Simulation summary

With DFT (r2SCAN), we obtain for CsRbH2Cl4 (space group I422) (remark: doubtful) a hole mass (harmonic mean over directions) of 1.556 m_e.
Calculations on Ti3Se4Te2 (space group P3m1, No. 156) with r2SCAN+rVV10 (remark: doubtful: it includes the strain energy of another functional's geometry) yield an energy of formation of -1.15 eV per atom.
Calculations on LuCuO2 (space group P63/mmc, No. 194) ((10-10) in-plane biaxial strain of -0.5%) with SevenNet-l3i5 (machine-learned potential) yield an energy relative to the unstrained cell of 0.595 meV/atom and a mean in-plane stress, positive in tension of -1.322 GPa.
With DFT (r2SCAN), we obtain for Cu4Si (space group I4/m) (+1.5% uniaxial strain along [001]) a density of states within about 0.2 eV of the Fermi level of 0.251 states/eV per atom, an energy relative to the unstrained cell of 0.831 meV/atom and a uniaxial stress, positive in tension of 1.692 GPa.